Calculated properties

Sn substituting for Ni at the Σ3 (111)[1-10] symmetric tilt grain boundary in CsCl-type NiAl (1.76 solute atoms/nm²) was studied in DFT-r2SCAN (remark: not checked against measurements), where its segregation energy at the most favorable site relative to the corresponding bulk NiAl site, negative if segregating equals -1.37 eV.